| crystal | system | method | remark | initial-state ΔBE(O 1s) vs. the O mean in the defect-free film [eV] | initial-state O 1s core-level binding energy shift relative to the same atom in the defect-free structure [eV] |
|---|---|---|---|---|---|
| amorphous Ga-Zn oxide (Ga:Zn = 5:1) | O atom (bonded to 3 Ga; 3.84 Å from the defect) at an O vacancy (charge 0; the missing O was bonded to 1 Ga and 2 Zn; nearest metals Ga at 1.5 Å, Zn at 1.6 Å, Zn at 2.5 Å, Ga at 3.2 Å and Ga at 3.5 Å) | r²SCAN | not checked against measurements; a learned potential made the glass; with the core hole its sign may differ | -0.45 | 0.03 |